Computed values

BaIrGeO6 (space group P312)
functional: HSE06
remark: not the ground state
elastic constant C44: 35.82 GPa
largest spin moment on one atom: 1.361 μB
Poisson's ratio (Hill average): 0.317
longitudinal speed of sound in a polycrystal: 5.114 km/s
transverse speed of sound in a polycrystal: 2.646 km/s
elastic Debye temperature: 361.6 K

Al₂Ga₂In₃N₇ (space group I4̄m2)
functional: PET-OMAD-S (machine-learned potential)
elastic constant C44: 99.14 GPa
Poisson's ratio (Hill average): 0.303
Vickers hardness (empirical estimate): 11.06 GPa
longitudinal speed of sound in a polycrystal: 6.619 km/s
transverse speed of sound in a polycrystal: 3.518 km/s
elastic Debye temperature: 501.0 K

Fr₂SbIBr₄ (space group I4mm)
functional: PET-MAD-S 1.6 (machine-learned potential)
elastic constant C44: 9.38 GPa
Poisson's ratio (Hill average): 0.271
longitudinal speed of sound in a polycrystal: 2.035 km/s
transverse speed of sound in a polycrystal: 1.140 km/s
elastic Debye temperature: 107.5 K

SnAu₂Sb (space group R3̄m)
functional: MACE-MPA-0 (machine-learned potential)
elastic constant C44: 28.51 GPa
Poisson's ratio (Hill average): 0.421
longitudinal speed of sound in a polycrystal: 2.677 km/s
transverse speed of sound in a polycrystal: 0.987 km/s
elastic Debye temperature: 115.7 K

Pt₂YMg (space group Fm3̄m)
functional: LDA
elastic constant C44: 37.08 GPa
Poisson's ratio (Hill average): 0.420
longitudinal speed of sound in a polycrystal: 3.712 km/s
transverse speed of sound in a polycrystal: 1.381 km/s
elastic Debye temperature: 178.5 K

Rh₅Pt (space group P6̄2m)
functional: PET-OMat-S (machine-learned potential)
elastic constant C44: 47.37 GPa
Poisson's ratio (Hill average): 0.359
longitudinal speed of sound in a polycrystal: 5.109 km/s
transverse speed of sound in a polycrystal: 2.398 km/s
elastic Debye temperature: 330.6 K

Ga₂Al₂PBi₃ (space group R3m)
functional: PET-MAD-S 1.6 (machine-learned potential)
elastic constant C44: 24.12 GPa
Poisson's ratio (Hill average): 0.270
longitudinal speed of sound in a polycrystal: 3.682 km/s
transverse speed of sound in a polycrystal: 2.066 km/s
elastic Debye temperature: 222.1 K

Cu₄Ru (space group I4/mmm)
functional: PET-MAD-S 1.6 (machine-learned potential)
elastic constant C44: 101.1 GPa
Poisson's ratio (Hill average): 0.337
longitudinal speed of sound in a polycrystal: 4.949 km/s
transverse speed of sound in a polycrystal: 2.454 km/s
elastic Debye temperature: 358.0 K

Pd5Ag4 (space group I4/mmm)
functional: MACE-MPA-0 (machine-learned potential)
elastic constant C44: 60.08 GPa
Poisson's ratio (Hill average): 0.343
longitudinal speed of sound in a polycrystal: 3.937 km/s
transverse speed of sound in a polycrystal: 1.923 km/s
elastic Debye temperature: 252.4 K

CuAgTi₂ (space group P4mm)
functional: PET-MAD-S 1.6 (machine-learned potential)
elastic constant C44: 86.89 GPa
Poisson's ratio (Hill average): 0.303
longitudinal speed of sound in a polycrystal: 5.152 km/s
transverse speed of sound in a polycrystal: 2.736 km/s
elastic Debye temperature: 364.4 K

NiMoGe (space group P6̄m2)
functional: SevenNet-0 (machine-learned potential)
elastic constant C44: 55.65 GPa
Poisson's ratio (Hill average): 0.391
longitudinal speed of sound in a polycrystal: 5.712 km/s
transverse speed of sound in a polycrystal: 2.414 km/s
elastic Debye temperature: 338.1 K

MgCd4S5 (space group I-4m2)
functional: PET-OMAD-S (machine-learned potential)
elastic constant C44: 25.00 GPa
Poisson's ratio (Hill average): 0.370
longitudinal speed of sound in a polycrystal: 4.327 km/s
transverse speed of sound in a polycrystal: 1.964 km/s
elastic Debye temperature: 227.7 K